First-principles data

With r2SCAN + transition-state theory with r2SCAN vibrations, we obtain for YAl₃ in #194 (stoichiometric composition) (remark: this method missed its lab check on diffusion in compounds; a lower path may exist) an activation energy for net-transport (non-tracer) diffusion of Y in the basal plane at 300 °C of 5.52 eV, a log10[D_Y (cm² s⁻¹)] for net mass transport, not tracer diffusion, at 100 °C, ⊥ c of -72.2, a log10[D_Y (cm² s⁻¹)] for net mass transport, not tracer diffusion, at 300 °C, ⊥ c of -46.2, a log10[D_Y (cm² s⁻¹)] for net mass transport, not tracer diffusion, at 400 °C, ⊥ c of -39.0, a basal-plane Arrhenius prefactor of the net-transport diffusivity of Y, not tracer of 200 cm²/s and an activation volume of the non-tracer, net-transport diffusivity of Y within the ab plane of 1.61 atomic volumes.